DFT results

* GeO2 on Ge(001), Ge atom (bonded to 1 H at 1.66 Å and 3 Ge at 2.44 to 2.45 Å; bonded to the added H; 6.2 Å into the Ge from the interface) at interstitial H (charge +1; 7.3 Å into the Ge from the interface) in a stack: DFT-HSE06 (remark: one small model of the interface) intrinsic-atomic-orbital (IAO) charge of Ge (ground state) 0.18 e
* coherent Si0.5Ge0.5/Si(001) heterostructure with Si0.5Ge0.5 strained to the substrate, Ge atom (bonded to 4 Si at 2.40 to 2.60 Å; 3.6 Å from the defect's centre; 0.9 Å into the Si0.5Ge0.5 from the interface) at a Si vacancy (charge -2; 3.5 Å into the Si0.5Ge0.5 from the interface) in a stack: DFT-HSE06 (remark: one small model of the interface) intrinsic-atomic-orbital (IAO) charge of Ge (ground state) -0.17 e